DFT results

Task: estimate the DFT (r2SCAN) result for Pd7YTe2 (space group No. 139).
Answer: density of states at the Fermi level 0.47 per eV per atom